DFT results

[PBEsol] Ag7Al2 (P-3m1, #164): formation energy = -0.1 eV per atom
[r2SCAN+D4] Fr2AsOF5 (I4mm, #107): formation energy = -2.5 eV per atom
[PBEsol] Ti4FeCo3 (I4/mmm), I4/mmm order with 42% unlike pairs: formation energy = -0.4 eV per atom
[PET-OMat-S (machine-learned potential)] GaAl6BN8 (P3m1, #156): formation energy = -1.2 eV per atom
[r²SCAN] ZnPdAg3 (Cm, #8): formation energy = -0.1 eV per atom
[MS2] PbMn2SeTe2 (P3m1, #156) (remark: not the ground state; doubtful: it includes the strain energy of another functional's geometry): formation energy = -0.2 eV per atom
[PET-OMat-S+D3(BJ) (machine-learned potential)] GaBr2I (C2/m, #12): formation energy = -1.0 eV per atom
[MACE-MPA-0 (machine-learned potential)] Pb3Sn3S2Te4 (P4mm, #99): formation energy = -0.4 eV per atom